According to r2SCAN with half a core hole, an O atom (neighbours Ga at 1.83 Å (which has 4 O), Ga at 1.92 Å (5 O), Ga at 2.05 Å (5 O)) in amorphous GaZnO_x (Ga/Zn = 5/1) (defect-free quenched configuration #6, spectral broadening 1 eV, measured ZnO peak used as the energy calibration standard) (remark: such values missed their lab check; a learned potential made the glass) has an O K-edge absorption onset at a cross section of 0.25 Mb of 532.87 eV, a center of gravity of the O K-edge absorption from 528 to 548 eV of 539.28 eV, an E_peak (O K-edge XAS, peak 1 of 3) of 535.4 eV, an energy of the 2nd of 3 peaks in the O K-edge XANES of 539.8 eV and an O K-edge absorption peak energy (3rd of 3 peaks) of 545.5 eV.
According to r2SCAN with HSE06 band edges, Nb on Zn's site in zinc-blende ZnS (F-43m) (remark: less sure for a partly filled d or f shell; an unsure finite-size correction; the host's gap may be too narrow) has a (2+/3+) CTL above the VBM of 0.35 eV and a (2+/3+) CTL below the CBM of 3.03 eV.
At the r2SCAN+rVV10 level, the etch step CHF3(g) → CHF2 (on 1 As) + F (on 1 Ga) (CHF3 breaking its C-F bond) on bare In0.5Ga0.5As(110) (1.46 nm² cell) (remark: not checked against measurements; the alloy is an ordered stand-in) shows a pre-reaction adsorption energy (negative = favorable) of -0.31 eV and a ΔE (separated reactants → product) of -0.72 eV.
At the rev-vdW-DF2//r2SCAN+rVV10 level, hexafluorobutadiene adsorbed on hydroxylated β-Ga2O3(010), with 5.8 terminal OH and 5.8 bridging OH per nm² (intact molecule, surface coverage 0.73 nm^-2) (remark: not checked against measurements) shows an E_ads (negative for stable adsorption) of -0.46 eV.
At the harmonic transition-state theory on r2SCAN+rVV10//rev-vdW-DF2 level, the elementary step NHNH* + * → NHN* + H* on Rh(100) (remark: the same calculation in rev-vdW-DF2 missed its lab check on barriers) shows a log10 of the forward rate constant in s⁻¹ at 200 °C of 2.5, a log10 of the forward rate constant in s⁻¹ at 300 °C of 4.5, a log10 of the forward rate constant in s⁻¹ at 400 °C of 5.8, a log10 of the reverse rate coefficient in s⁻¹ per surface site at 300 °C, for unit coverages of the reacting species of 3.2 and a log10 of the reactive uptake coefficient per gas-surface collision at T = 300 °C of 0.0.
At the r2SCAN ΔSCF on r2SCAN+rVV10 geometries level, a Si atom (bonded to 2 H and N, and to O of the surface) of intact adsorbed trisilylamine on pristine monoclinic HfO2(-111) (areal coverage of 0.76 per square nanometer) (remark: its lab check passed, but had no case like this; at best metastable, as a reacted form is lower) shows a binding energy E_b of the silicon 2p3/2 level with respect to the vacuum level of the surface without adsorbates (calibrated to one measured line) of 106.11 eV.
At the HSEsol level, the Zn vacancy in ZnSe (lowest-energy structure taken separately for each charge) (remark: not checked against measurements) shows an Ω_rel for q = -2 with E_F at the valence-band maximum of -13.7 Å^3, a defect relaxation volume in charge state -2 at E_F = E_CBM of -35.1 Å^3, a change in formation energy per unit tensile biaxial strain in the (001) plane for charge state -2 with the Fermi level at the valence band maximum of 47 meV/% and a strain derivative of the defect formation energy under uniaxial tension along [110], charge state -2, Fermi level at the VBM of 24 meV/%.
According to r2SCAN ΔSCF, a pair made of substitutional P on the Si site and substitutional Cl on the C site in 4H-SiC (P63mc, no. 186) (4H polytype, charge +2, on the C site with 4 Si at 1.89 Å and the Si site with 4 C at 1.89 to 1.90 Å, atom: Cl with 3 Si at 2.24 to 2.28 Å and 1 P at 2.74 Å, part of the defect) (remark: such values missed their lab check, which had only other elements) has a Cl 2p core-level binding energy shift relative to substitutional Cl on the C site in charge state +3 of -0.91 eV, an initial-state contribution to the Cl 2p core-level shift relative to substitutional Cl on the C site in charge state +3 of -0.99 eV and a final-state component of the Cl 2p CLS (vs. Cl_C with q = +3) of 0.08 eV.
At the r2SCAN molecular dynamics level, the oxygen recoil atom in SiO2 (alpha-quartz phase, 2 bonds to silicon, simulation cell of 180 atoms at 0 K, initial velocity roughly 3° from [10-10] and 28° from head-on to a bonded neighbour, Si atom 1.4 Å forward along that line and 0.8 Å off it) (remark: this method missed its lab check in oxides) shows a displacement threshold energy E_d for creating a stable defect of any kind of 34.2 eV and a minimum recoil energy to create a vacancy–interstitial pair of either the recoiling atom or another atom of 37.4 eV.
At the r²SCAN level, a pair made of substitutional F on the O site and substitutional Al on the Y site in C-type Y2O3 (charge -1, on the Y site with 6 O at 2.25 to 2.33 Å, atom: Al with 3 O at 1.82 to 1.86 Å and 3 Y at 2.96 to 3.02 Å, part of the defect) shows a ground-state q_Bader(Al) of 1.39 e.
At the TASK level, an O vacancy with 2 N in place of 2 O beside it near the interface of orthorhombic Hf0.5Zr0.5O2(100) on amorphous SiO2 (d = 0.7 Å from interface 1, in the o-Hf0.5Zr0.5O2 region) (remark: one site in one model; involves a charge at which two N have bonded as N2 or its anion; the defect moves or rebonds away from this site; includes a wider rearrangement of the stack; the same calculation in HSE06 missed its lab check) shows a thermodynamic transition level (+4/+3) with respect to the valence band maximum of orthorhombic Hf0.5Zr0.5O2 of 1.90 eV and a thermodynamic transition level (+3/0) with respect to the valence band maximum of orthorhombic Hf0.5Zr0.5O2 of 2.86 eV.
According to HSE06-D3(BJ)//r2SCAN+rVV10, the ligand transfer F* + BCl3 → Cl* + BFCl2, which hands Cl to a top Zr atom (originally bonded to 5 F and 3 O; already with 1 Cl in place of as many F) on m-ZrO2(-111) fluorinated to 18.0 F per nm² (surface unit cell of 1.33 nm²) (remark: not checked against measurements; a surface atom is also pulled from its site; the starting surface has a lower form; the surface is metastable, as it has a lower form) has an energy of the adsorbed product state with respect to the separated reactants of -0.27 eV.
According to optB88-vdW on rev-vdW-DF2 geometries, an ordered monolayer of the thiol C10H5F17S (R-SH → RS* + ½ H2, R = 1H,1H,2H,2H-perfluorodecyl) on bare Ti(0001) surface (remark: this kind of calculation missed its lab check; r2SCAN+rVV10's magnetism here may be an artefact; at one density or more, without spin, though the layer may be magnetic) has a packing density with the lowest energy per molecule among 2.25, 2.69 and 3.37 of 2.69 molecules/nm².
At the rev-vdW-DF2 level, adsorbed SiH4 on the silicon-terminated (111) surface of C54-phase TiSi2 already bearing 6.6 iodine adatoms per square nanometer (1.36 nm² surface supercell) (remark: the surface itself rearranges; an adsorbed state may be short-lived) shows a d(Si–H) in the adsorbate of 1.49 Å.
According to r²SCAN, a Zn atom (bonded to 4 O; 2.08 Å from the defect) at an O vacancy (charge +2; the missing O was bonded to 1 In and 3 Zn; nearest metals Zn at 2.1 Å, Zn at 2.1 Å, In at 2.5 Å, Zn at 2.8 Å and In at 3.3 Å) in amorphous InZnO_x (In/Zn = 1/3) (remark: such values missed their lab check; a learned potential made the glass) has a ⁶⁷Zn quadrupole coupling constant (C_Q) of -20.7 MHz and a η_Q of 0.66.
According to r²SCAN, a Zn atom (bonded to 5 O; 2.64 Å from the defect) at an O vacancy holding one H (charge -1; as H on metal; the missing O was bonded to 1 In, 2 Ga and 1 Zn; nearest metals Ga at 1.8 Å, In at 1.9 Å, Ga at 2.3 Å, Zn at 2.3 Å and Ga at 3.5 Å) in a-InGaZnO (In:Ga:Zn = 3:2:1) (remark: such values missed their lab check; a learned potential made the glass; metals trap two of the electrons, and in HSE06 such forms are almost never as stable as charge +1) has a ⁶⁷Zn quadrupole coupling constant (C_Q) of 13.3 MHz and a η_Q of 0.43.